According to r2SCAN+rVV10 with HSE06 band edges, the Si_P defect in Ca1 P2 Sr1 in P-62m (2e Wyckoff site, (x, y, z) = (0, 0, 0.19)) has a (+/0) thermodynamic transition level above the valence band edge of 0.19 eV, a (+/0) thermodynamic transition level below the conduction band edge of 0.94 eV, a (0/-) thermodynamic transition level above the valence band edge of 0.61 eV and a (0/-) thermodynamic transition level below the conduction band edge of 0.52 eV.